Formula & Symmetry & System & Method & Remark & Electron affinity χ [eV] \\
\hline
Sr$_{2}$TeBr$_{2}$ (11-20) surface & P-3m1 & film 9.5 angstroms in thickness & r2SCAN+rVV10 & - & 1.99 \\
HfSnS4 & - & P substituting for S (next to 1 Hf and 2 Sn) in a sheet, 6.25% P & HISS & doubtful & 5.57 \\
ZnAlAsS (11-20) surface & R3m & film 5.9 angstroms in thickness & HSE06 & - & 4.16 \\
Ag2CdGeSe2Te2 & Fmm2 & (110) surface, 6.1 Å film & HISS+SOC & - & 4.07 \\
ZnPS$_{3}$ & - & Vac$_\text{S}$[0] defect (site 2 of 3) in a sheet, simulation box of 30 atoms & PBEsol & doubtful & 3.82 \\
ordered In$_{0.25}$Al$_{0.75}$P$_{0.5}$Sb$_{0.5}$ (11-20) surface & P3m1 & film 4.2 angstroms in thickness & SCAN+rVV10 & - & 3.71 \\
ZrSnS4 & Cm & sheet, 4 layers & r2SCAN+D3(BJ) & - & 6.27 \\
PtPdSe$_{4}$ & C2/m & free-standing 2D crystal, 1L & optB86b-vdW & - & 4.98 \\
CdAlCl$_{4}$ & P-1 & free-standing 2D crystal, 1L & r2SCAN+D3(BJ) & - & 3.09 \\
VPt$_{4}$S$_{3}$Se$_{7}$ & Cm & free-standing 2D crystal, 2-layer & HSE06+D3(BJ) & doubtful: this k-mesh is coarse for a metal & 5.20 \\
PdTl$_{2}$F$_{6}$ (110) surface & Fm-3m & film 6.0 angstroms in thickness & HSE03 & - & 4.60 \\
BeCdSe$_{2}$ (100) surface & Pmn2$_{1}$ & film 9.7 angstroms in thickness & r2SCAN+SOC & - & 3.57 \\
SrRhF$_{6}$ (11-20) surface & R-3m & film 3.6 angstroms in thickness & r2SCAN+D3(BJ) & - & 6.84 \\
BaLaNO & R3m & (11-20) surface, 9.4 Å film & r2SCAN & - & 1.01 \\
BaScAgS$_{2}$Se (110) surface & Cmcm & film 7.7 angstroms in thickness & vdW-DF-C09 & - & 2.49 \\
Na2HgF4 & C2/m & (001) surface, 15.3 Å film & HSEsol & - & 3.57 \\